{"compound": "Y2ReAl3", "space_group": "R-3m", "method": "r2SCAN", "density ρ [g/cc]": 6.36, "ΔE vs. competing phases [meV per atom]": 50, "E_coh [eV atom⁻¹]": 4.88, "Fermi-level density of states [per eV per atom]": 0.59}
{"compound": "NdScO3 (neodymium scandate)", "space_group": "Pnma", "method": "PBE0", "remark": "4f moments left out", "net magnetic moment μ [Bohr magnetons per atom]": 0.00}
{"compound": "AgTa2Te4", "space_group": "Pm", "method": "r2SCAN", "volume [Å3/atom]": 26.3}
{"compound": "SrInON", "space_group": "Pca2_1", "method": "HSE06", "formation energy [eV atom⁻¹]": -1.21}
{"compound": "chalcopyrite copper aluminum disulfide", "method": "PBEsol, with HSE06's band energies", "ρ_acoustic/ρ_total for holes, to the nearest 5% [%]": 5, "hole transport relaxation time τh [fs]": 44, "hole mobility μh along the tetragonal, trigonal or hexagonal c axis [cm²/Vs]": 85, "μh (best axis, full matrix elements) [cm²/Vs]": 85, "magnitude of the thermoelectric power α for hole doping of 10¹⁸ cm⁻³ within that model [μV K⁻¹]": 470, "valence-band DOS mass m*_DOS based on HSE06 band energies [mₑ]": 1.14}
{"compound": "Al2S3 (aluminium sulfide)", "space_group": "R-3c", "method": "r2SCAN+rVV10", "density ρ [g/cc]": 2.92, "ΔE vs. competing phases [meV per atom]": 27, "E_coh [eV atom⁻¹]": 4.57, "lab value": "density = 2.36 g/cm³ (γ); Al2S3 (P61): cohesive energy = 4.59 eV per atom (heats of formation)"}
{"compound": "Cu2SnTeSe2", "space_group": "Cmc2_1", "method": "r2SCAN+rVV10", "density ρ [g/cc]": 5.98, "ΔE vs. competing phases [meV per atom]": 41, "E_coh [eV atom⁻¹]": 3.52}
{"compound": "HoHfB4", "space_group": "P6/mmm", "method": "anisotropic Eliashberg theory in r2SCAN", "r2SCAN superconducting critical temperature from the anisotropic Eliashberg equations [K]": 0.0}
{"compound": "Pd4Au3", "space_group": "Immm", "system": "(110) surface", "method": "r2SCAN", "vacuum work function [eV]": 5.34}
{"compound": "Hg2BeTe3", "space_group": "Cmc2_1", "method": "r2SCAN", "ion-clamped dielectric constant (r²SCAN)": 10.37}
{"compound": "ThOSe (thorium oxyselenide)", "space_group": "P4/nmm", "method": "r2SCAN+rVV10", "modulus of elasticity in shear [GPa]": 67, "Young's modulus (Y) [GPa]": 171}
{"compound": "Sc3GeN2", "space_group": "C2/m", "method": "r2SCAN", "density ρ [g/cc]": 4.61, "ΔE vs. competing phases [meV per atom]": 106, "E_coh [eV atom⁻¹]": 5.89, "Fermi-level density of states [per eV per atom]": 0.29}